{"compound": "anti-CdCl2-type diyttrium carbide", "method": "HSE06", "remark": "doubtful: it includes the strain energy of another functional's geometry", "formation energy [eV/atom]": -0.4}
{"compound": "MgPt4PdSb", "space_group": "P4/mmm", "method": "r2SCAN+SOC", "formation energy [eV/atom]": -0.5}
{"compound": "TaRu3", "space_group": "I4/mmm", "method": "rev-vdW-DF2", "remark": "doubtful: it includes the strain energy of another functional's geometry", "formation energy [eV/atom]": -0.1}
{"compound": "CuAlSiO4", "space_group": "Imma", "method": "PBEsol+D3(BJ)", "remark": "doubtful: it includes the strain energy of another functional's geometry", "formation energy [eV/atom]": -2.2}
{"compound": "In3AlSbAs3", "space_group": "Amm2", "method": "PET-OMat-S (machine-learned potential)", "formation energy [eV/atom]": -0.2}
{"compound": "Hf2N2Se", "space_group": "P-3m1", "method": "LAK", "remark": "doubtful: it includes the strain energy of another functional's geometry", "formation energy [eV/atom]": -1.9}
{"compound": "VN", "space_group": "P-62m", "method": "TPSS", "remark": "doubtful: it includes the strain energy of another functional's geometry", "formation energy [eV/atom]": -1.0, "experimental value": "VN (face centred cubic, Fm-3m): formation enthalpy -218 kJ/mol"}
{"compound": "ReGe", "space_group": "P213", "method": "PET-OMat-S (machine-learned potential)", "formation energy [eV/atom]": 0.1}
{"compound": "InAlTe3", "space_group": "R32", "method": "PBEsol", "formation energy [eV/atom]": -0.3}
{"compound": "In2Ga2AsP3", "space_group": "R3m", "method": "PBEsol", "formation energy [eV/atom]": -0.1}
{"compound": "PdSn", "space_group": "Cmcm", "method": "PBEsol", "formation energy [eV/atom]": -0.5}
{"compound": "ScPtAs", "space_group": "F-43m", "method": "LAK", "formation energy [eV/atom]": -1.2}
{"compound": "CaZn5Te6", "space_group": "P3m1", "method": "PBEsol", "formation energy [eV/atom]": -0.5}
{"compound": "PbSn4S5", "space_group": "R-3m", "method": "HSE06", "formation energy [eV/atom]": -0.4}
{"compound": "Ga2AlSb3", "space_group": "Cm", "method": "AM05", "remark": "doubtful: it includes the strain energy of another functional's geometry", "formation energy [eV/atom]": -0.1}
{"compound": "In4SiGe3O14", "space_group": "P1", "method": "HSE06", "formation energy [eV/atom]": -1.8}